DFT results

r²SCAN+U+rVV10 run on CoTl3Na3Br8 (R-3m) finished: Vzz(Co) = 7.03 ×10²¹ V/m², η of the EFG at Co = 0.00, unsigned quadrupole coupling constant (QCC) of Co = 71.4 MHz, frequency of the uppermost Co NQR line = 15.3 MHz
r2SCAN meta-GGA run on ordered Au2In0.5Al0.5 (C2/m) finished: Vzz(In) = -7.66 ×10²¹ V/m², η of the EFG at In = 0.29, unsigned quadrupole coupling constant (QCC) of In = 143 MHz, frequency of the uppermost In NQR line = 23.7 MHz, Vzz(Al) = -2.08 ×10²¹ V/m², η of the EFG at Al = 0.12